r2SCAN predicts that Ar at a Σ = 11 (332)[1-10] symmetric tilt GB in body-centred cubic Mo (solute coverage of one atom per 0.93 nm²) (remark: not checked against measurements) has a surface segregation energy from a substitutional site in bulk Mo, solute at its most stable site on either fracture surface (negative if bound) of -8.41 eV.
HSE06 predicts that Be on In's site in bixbyite In2O3 (Ia-3) (charge +1, spin 1, on the In site with 6 O at a mean 2.19 Å, about C1 symmetry, nucleus: Be with 3 O at 1.59 to 1.66 Å, part of the defect, 2.95 Å from the atom with the most spin) (remark: a lower, rearranged state exists) has a ⁹Be Fermi contact parameter of 0.47 MHz, an axial hyperfine constant (A∥ − a_iso)/2 of the ⁹Be nucleus of 0.19 MHz, a ⁹Be quadrupole coupling constant of 2.01 MHz, a nuclear quadrupole coupling asymmetry η of 0.12, a Voronoi spin population of the atom of -0.005 electrons and an integrated s spin density inside the atomic PAW sphere of -0.001 electrons.
r²SCAN on HSE06 geometries gives Mg on Si's site in 3C-SiC (F-43m) (3C polytype, charge +1, spin 3/2, about Td symmetry, nucleus: Si with 4 C at 1.88 Å, 4.61 Å from the atom with the most spin, mean of 12 alike) a Voronoi spin population of the atom of 0.005 electrons.
rev-vdW-DF2//r²SCAN+rVV10 gives the reaction H* + H* → H2(g) (recombinative desorption) at two bonded surface atoms (Ga-H and P-H) on GaP(110), otherwise clean (simulation cell of area 1.25 nm²) (remark: r2SCAN+rVV10 missed its lab check on barriers; a higher saddle may lie on the way; a state may be no true minimum) a reverse barrier from the adsorbed products of 1.32 eV.
DLPNO-CCSD(T)/CBS//B3LYP-D4 plus ωB97M-V/SMD solvation predicts that the aqueous reaction HF + Si(OH)3(OSc(OH)2(H2O)) → Si(OH)4 + ScF(OH)2(H2O) (undissociated molecules at 1 mol/L in pure water, no explicit solvent) (remark: checked against only a few measurements; the continuum hydrates HF too weakly) has a change in Gibbs energy on reaction at 25 °C of -42.9 kJ/mol.
rev-vdW-DF2 gives interstitially dissolved F in the subsurface region of CoSi2(110) terminated by Co and Si (energetically most favourable site 2.15–4.3 Å into the slab, at 1.2 F atoms per square nanometre) (remark: this method missed its lab check on pure metals) a ΔE_abs(F) vs. HF(g) − ½ H2(g) (< 0 exothermic) of 2.38 eV and an energy difference ΔE with respect to F at the surface adsorption site of 3.58 eV.
r²SCAN+rVV10 predicts that the reaction Ge-Ge + CH3OH → Ge-OCH3 + H-Ge of one molecule with one Ge-Ge bond in amorphous GeSe (at the bond with the lowest transition state found) (remark: barely checked against measurements; a learned potential made the glass; probably about 0.2 eV too low, to judge by coupled cluster on molecules; a higher saddle may lie on the way) has an E_a (from the molecule's lowest state next to the bond) of 0.64 eV.
LAK on r²SCAN geometries gives a Ga atom (bonded to 5 O; 3.89 Å from the defect) at an O vacancy (charge 0; the missing O was bonded to 1 Ga and 2 Zn; nearest metals Ga at 1.4 Å, Zn at 1.5 Å, Zn at 1.8 Å, Ga at 3.3 Å and Ga at 3.4 Å) in amorphous gallium-zinc oxide (1:1 Ga:Zn) (remark: such values missed their lab check; a learned potential made the glass) a ⁷¹Ga quadrupolar coupling constant C_Q of 17.7 MHz.
r²SCAN+rVV10 predicts that the etch step *OH + *OH → *O + H2O(g) (H2O forming from OH and a neighbouring OH; once the site has reacted with 2 HF) on clean rutile SnO2(110) surface (in-plane cell area of 1.29 nm²) (remark: not checked against measurements; sensitive to the slab's thickness; the initial surface may have a lower form) has an E_act of 2.35 eV and a reverse barrier from the adsorbed products of 0.83 eV.
transition-state theory on r²SCAN+rVV10 predicts that one He atom in non-crystalline CaMgSi2O6 (at one cell's bottleneck, in a ring of 2 Mg, 3 Si and 5 O atoms, centred 1.86 Å from the nearest atom of the undisturbed glass, closest contact He to O 2.12 Å) (remark: not checked against measurements; a learned potential made the glass; uncertain by an order of magnitude or more; a real film may be far more permeable) has a common logarithm of that cell's permeation coefficient in mol/(m s Pa) for a dilute gas at 25 °C of -31.9, a common logarithm of that cell's permeation coefficient in mol/(m s Pa) for a dilute gas at 200 °C of -25.1, a common logarithm of that cell's permeation coefficient in mol/(m s Pa) for a dilute gas at 400 °C of -21.6 and a common logarithm of that cell's permeation coefficient in mol/(m s Pa) for a dilute gas at 900 °C of -18.1.
B3LYP-D4/C-PCM gives the rupture of the silicon–silicon bond in a SiH(OH)2-SiH3 cluster representing silicon by HF together with H3O⁺ in aqueous medium (reactants plus 3 explicit H2O, preformed etchant complex conc. 1 M, associative mechanism) (remark: this method missed its lab check) a Gibbs energy change at 25 °C on going from the structure at the foot of the ωB97M-V barrier to the one at its top of 112.2 kJ/mol.
DD-r²SCAN predicts that the Pt-F pair (Pt_Si–F_i) in Si (total magnetization (μB): 1 for q = 0, 0 for q = -1, metastable minimum for q = 0) has a (0/1-) CTL above the VBM of 0.51 eV and a (0/1-) CTL below the CBM of 0.64 eV.